Compound & Case & Method & Remark & Bader charge of the reacting Al atom at the transition state [e] & Bader charge of the reacting H atom at the transition state [e] & Bader charge of the reacting N atom at the transition state [e] \\
\hline
bare amorphous Al2O3 & ligand transfer O* + Hacnac → O-H* + acnac* (acnac = 4-iminopent-2-en-2-olate), which hands acnac to a top Al atom (originally bonded to 3 O), 1.11 nm² cell & r²SCAN+rVV10 & one patch of a glass that a learned potential made & 2.59 & 0.61 & -1.27 \\